At the r²SCAN level, Ga₂InAs₃ [C222₁, #20] shows an average volume per atom of 24.5 Å³/atom.